amorphous Ga-Zn oxide (Ga:Zn = 1:5), Ga atom (with a share of the trapped electrons; neighbours O at 1.86, 1.87 and 1.88 Å; nearest metal Ga at 2.51 Å; 1.58 Å from the defect) at an O vacancy (charge 0; the missing O was bonded to 2 Ga and 1 Zn; nearest metals Ga at 1.6 Å, Ga at 1.8 Å, Zn at 2.5 Å, Zn at 3.0 Å and Zn at 3.4 Å) by LAK ΔSCF on r²SCAN geometries (remark: not checked against measurements; a learned potential made the glass) -> core-level Ga 2p binding-energy shift (relative to its element's mean in the defect-free film) -0.51 eV
In on Hf's site near the interface of amorphous HfO2 on amorphous In2O3, 1.3 Å into the amorphous HfO2 from interface 1, at a site bonded to 6 O by HSE06 hybrid DFT (remark: one site in one model; one charge is only metastable; involves a charge at which the stack's own anions bond to each other; not converged with the cell's size; this method missed its lab check; includes rebonding) -> mass-weighted displacement ΔQ between the charge states (+1/0) 15.9 amu^½ Å